Simulation summary

| Formula | System | Functional | Remark | Result |
|---|---|---|---|---|
| the reaction TiCpCl3* → TiCpCl2* + Cl* on Si-terminated C54-TiSi2(111) precovered with 8.8 Si per nm² | 1.36 nm² cell | harmonic transition-state theory on r²SCAN+rVV10//rev-vdW-DF2 | the same calculation in rev-vdW-DF2 missed its lab check on clean surfaces' barriers; may be too fast, as any rise to the separated fragments isn't counted | 200 °C forward rate constant, log10(k/s⁻¹) 8.5; 300 °C forward rate constant, log10(k/s⁻¹) 9.1; 400 °C forward rate constant, log10(k/s⁻¹) 9.6; log10 of the reactive sticking coefficient at 300 °C -3.3 |
| reaction chd* → cyclo[CH2CHCHCHCHCH]* + H* on Ru(0001) precovered with 11.8 H per nm² | 1.02 nm² cell, chd: 1,3-cyclohexadiene | harmonic transition-state theory on RPBE//rev-vdW-DF2 | may be too fast, as any rise to the separated fragments isn't counted | 200 °C forward rate constant, log10(k/s⁻¹) 9.9; 300 °C forward rate constant, log10(k/s⁻¹) 10.4; 400 °C forward rate constant, log10(k/s⁻¹) 10.8 |
| bond cleavage in HCOOH* to yield CHOH* and O* on Ir(211) with an acetylacetonate adlayer of 1.6 ligands nm⁻² | 1.82 nm² cell, acac: acetylacetonate | harmonic transition-state theory on rev-vdW-DF2 | this method missed its lab check on clean surfaces' barriers; the layer rearranges into a lower form than its reference; the layer has a lower arrangement that the search missed; counts from the reactant's rearranged layer; the top may be too high, as its layer is in a higher form than the reactant's; the search may have missed a lower arrangement of the layer | 200 °C forward rate constant, log10(k/s⁻¹) 4.5; 300 °C forward rate constant, log10(k/s⁻¹) 5.8; 400 °C forward rate constant, log10(k/s⁻¹) 6.6 |
| the reaction HCHO* → HCO* + H* on Rh(111) precovered with 11.9 F per nm² | 1.01 nm² cell | harmonic transition-state theory on RPBE//rev-vdW-DF2 | the barrier may be too high, as the path starts above the reactants' lowest state; only an estimate, as no saddle converged | 200 °C forward rate constant, log10(k/s⁻¹) -2.7; 300 °C forward rate constant, log10(k/s⁻¹) 0.1; 400 °C forward rate constant, log10(k/s⁻¹) 2.1 |
| the reaction cyclo[CH2CH2CH2CHCH2CH2CHCH]* → cod* + H* on Al/Cu-terminated θ-CuAl2(101) | cod: 1,5-cyclooctadiene | harmonic transition-state theory on rev-vdW-DF2 | this method missed its lab check on barriers; the barrier may be too low, as DFT didn't follow the whole path | 200 °C forward rate constant, log10(k/s⁻¹) 0.2; 300 °C forward rate constant, log10(k/s⁻¹) 2.5; 400 °C forward rate constant, log10(k/s⁻¹) 4.1; log10 of the reverse rate coefficient in s⁻¹ per surface site at 300 °C, for unit coverages of the reacting species 5.8 |
| the reaction CH3OH* → CH3O* + H* on Mo(321) precovered with 6.3 I per nm² | 1.11 nm² cell | harmonic transition-state theory on rev-vdW-DF2 | this method missed its lab check on clean surfaces' barriers; the layer rearranges into a higher form than its reference, and a lower one may exist | 200 °C forward rate constant, log10(k/s⁻¹) 9.8; 300 °C forward rate constant, log10(k/s⁻¹) 10.2; 400 °C forward rate constant, log10(k/s⁻¹) 10.5; log10 of the reverse rate coefficient in s⁻¹ per surface site at 300 °C, for unit coverages of the reacting species -0.7 |
| SiHCl3(ads) → SiHCl2(ads) + Cl(ads) on iPr-dad-precovered (0.6 nm⁻²) Ni/Si-terminated NiSi(111) | 1.54 nm² cell, iPr-dad: 1,4-diisopropyl-1,4-diazabutadiene | harmonic transition-state theory on optB88-vdW//rev-vdW-DF2 | the same calculation in rev-vdW-DF2 missed its lab check on clean surfaces' barriers; the path may rise further; only an estimate, as no saddle converged | 200 °C forward rate constant, log10(k/s⁻¹) 8.2; 300 °C forward rate constant, log10(k/s⁻¹) 8.8; 400 °C forward rate constant, log10(k/s⁻¹) 9.3; log10 of the reverse rate coefficient in s⁻¹ per surface site at 300 °C, for unit coverages of the reacting species -4.0 |
| PF2(ads) → PF(ads) + F(ads) on RuAl(110) with mixed Al/Ru termination | - | harmonic transition-state theory on rev-vdW-DF2 | this method missed its lab check on barriers | 200 °C forward rate constant, log10(k/s⁻¹) 10.1; 300 °C forward rate constant, log10(k/s⁻¹) 10.6; 400 °C forward rate constant, log10(k/s⁻¹) 10.9; log10 of the reverse rate coefficient in s⁻¹ per surface site at 300 °C, for unit coverages of the reacting species 8.2 |
| the reaction cyclo[CH2CH2CH2CH2CH2]* → cyclo[CH2CH2CH2CH2CH]* + H* on Al-terminated NiAl(100) | - | harmonic transition-state theory on r²SCAN+rVV10//rev-vdW-DF2 | the same calculation in rev-vdW-DF2 missed its lab check on barriers | 200 °C forward rate constant, log10(k/s⁻¹) 4.5; 300 °C forward rate constant, log10(k/s⁻¹) 5.7; 400 °C forward rate constant, log10(k/s⁻¹) 6.6; log10 of the reverse rate coefficient in s⁻¹ per surface site at 300 °C, for unit coverages of the reacting species -0.6; log10 of the reactive sticking coefficient at 300 °C -6.6 |
| the reaction Mo((CH3)3CN)2(N(CH3)2)2* → Mo((CH3)3CN)2(CH3NCH2)(N(CH3)2)* + H* on Si-terminated tetragonal MoSi2(112) precovered with 4.8 Cl per nm² | 1.65 nm² cell | harmonic transition-state theory on optB88-vdW//rev-vdW-DF2 | the same calculation in rev-vdW-DF2 missed its lab check on clean surfaces' barriers; the surface itself rearranges; the layer rearranges into a higher form than its reference, and a lower one may exist; may be too fast, as any rise to the separated fragments isn't counted | 200 °C forward rate constant, log10(k/s⁻¹) -4.0; 300 °C forward rate constant, log10(k/s⁻¹) -1.5; 400 °C forward rate constant, log10(k/s⁻¹) 0.4 |
| the reaction Al(dmap)(CH3)2* → Al(dmap)(CH3)* + CH3* on Al-terminated Ni2Al3(10-11) | dmap: 1-dimethylamino-2-propoxide | harmonic transition-state theory on r²SCAN+rVV10//rev-vdW-DF2 | the same calculation in rev-vdW-DF2 missed its lab check on barriers; the saddle has no imaginary mode on a rigid slab | 200 °C forward rate constant, log10(k/s⁻¹) 9.0; 300 °C forward rate constant, log10(k/s⁻¹) 9.5; 400 °C forward rate constant, log10(k/s⁻¹) 9.9; log10 of the reverse rate coefficient in s⁻¹ per surface site at 300 °C, for unit coverages of the reacting species 2.2; log10 of the reactive sticking coefficient at 300 °C 0.0 |
| reaction SiCH3* → CH3* + Si* on Si-terminated NiSi2(111) precovered with 5.2 CH3 per nm² | in-plane cell area 1.15 nm² | harmonic transition-state theory on RPBE//rev-vdW-DF2 | - | 200 °C forward rate constant, log10(k/s⁻¹) 0.9; 300 °C forward rate constant, log10(k/s⁻¹) 3.0; 400 °C forward rate constant, log10(k/s⁻¹) 4.5; log10 of the reverse rate coefficient in s⁻¹ per surface site at 300 °C, for unit coverages of the reacting species 3.2 |